Formula & Space group & Case & Theory & Remark & Result \\
\hline
a regular O atom near the interface of amorphous HfO2 on amorphous InGaZnO4 & - & 0.9 Å into the amorphous InGaZnO4 from interface 2, total charge +1, reaction: O-H → H on another O, sought towards the channel's middle & r2SCAN + harmonic transition-state theory & one path at one site in one model; only H's modes are counted; no tunnelling; not checked against measurements & k_H/k_D for the forward reaction at 125 °C 3.5; k_H/k_D for the forward reaction at 400 °C 2.3; ratio of reverse rate constants for H and D, k_r(H)/k_r(D), at 125 °C 3.5; ratio of reverse rate constants for H and D, k_r(H)/k_r(D), at 400 °C 2.2 \\
amorphous Al₂O₃ with 7.2×10¹⁴ OH/cm² & - & 2,2,6,6-tetramethyl-3,5-heptanedione (enol) adsorbed, in-plane cell area 2.22 nm², pressure of the gas 10 Pa & transition-state theory on ωB97M-V//r2SCAN+rVV10 & not checked against measurements; one patch of a glass that a learned potential made; the slab has a lower form & log10(θ) at adsorption-desorption equilibrium for the intact molecule, 250 °C, reactions ignored -0.7 \\
InGaZnO4 & P2/m & Al on Ga's site next to a vacancy of Ga, Ga and Zn ordered in rows, charge -2, spin 1/2, about Cs symmetry, nucleus: Zn with 5 O at 1.99 to 2.08 Å, 2.08 Å from the atom with the most spin, mean of 2 alike & r2SCAN on HSE06 geometries & the sign means little, as η is near 1 & ⁶⁷Zn quadrupolar coupling constant C_Q -19.5 MHz \\
Σ43 (556)[1-10] symmetric tilt grain boundary in bcc Mo & - & - & r2SCAN & - & r_void,max (void center to nearest nucleus) 2.13 Å \\
germanium-doped P6₃mc GaN with 2.08% substitution on the gallium sublattice (9.2×10²⁰ dopant atoms/cm³) & - & neutral dopants in a periodic supercell, undoped r2SCAN lattice parameters, without SOC & LAK on r2SCAN geometries & the same calculation in HSE06 missed its lab check & calculated carrier-induced bandgap shift at matched electron density (undoped host, uniform neutralising background) -0.016 eV; optical band gap widening (undoped host, same electron concentration, jellium background) 1.277 eV; optical effective mass m*_opt of the dopant-free host with as many extra electrons and a uniform neutralizing background 0.419 m₀; unscreened plasma energy ħω_p of the undoped host at the same electron density in jellium 1.74 eV \\
β-Si3N4 & P63/m & Ti on Si's site, charge -1, spin 1/2, about Cs symmetry, nucleus: Ti with 4 N at 1.93 to 1.99 Å, part of the defect and with the most spin & PBEsol on HSE06 geometries & transition-metal guests' couplings missed their lab check; much of the isotropic part may be the PAW potential's error; the orbital term is left out, and may be large & isotropic part of the ⁴⁷Ti hyperfine tensor 23.5 MHz \\
bare monoclinic HfO2(-111) & - & F atom (in F5Mo; bonded to Mo, and to Hf of the surface; one of 2 alike) of reacted MoF6 (split into F5Mo (on Hf and O) and F (on Hf)), coverage 0.76 per nm² & r2SCAN ΔSCF on r2SCAN+rVV10 geometries & its lab check passed, but had no case like this; other products may be lower & BE(F 1s) relative to E_vac of the surface prior to adsorption (single-line experimental calibration) 690.67 eV \\
the gas-phase reaction GeH3(NiPr2) → GeH3 + NiPr2 & - & - & CCSD(T)//PBE0-D3(BJ) & not checked against measurements & reaction enthalpy for bond cleavage at 298 K 291.5 kJ mol⁻¹ \\
gaseous NbCl4(NHMe) & - & name: tetrachloro(methylamido)niobium & ωB97M-V//ωB97X-D3(BJ) & not checked against measurements & IE_v 10.06 eV; vertical EA 2.59 eV; adiabatic electron affinity 2.99 eV; anion VDE 3.24 eV \\
symmetric tilt grain boundary on the (109) plane about the [010] axis in WSi₂ (C11b structure) & - & - & PBEsol & not checked against measurements & grain boundary energy per unit area 2.070 J/m² \\
dissociative electron attachment to gas-phase BrCN yielding CN⁻ + Br & - & parent molecule: cyanogen bromide & CCSD(T)//ωB97X-D3(BJ) & not checked against measurements & reaction threshold energy from thermochemistry at 0 K -0.15 eV \\
gas-phase reaction IrCp(CO)2 → Ir(CO)2 + Cp & - & - & a collision-limit estimate on CCSD(T)//PBE0-D3(BJ) with Lindemann falloff & not checked against measurements; spin-orbit coupling is treated only roughly & log k upper limit (base 10, k in s⁻¹) at 300 °C and 100 Pa N₂ -17.1 \\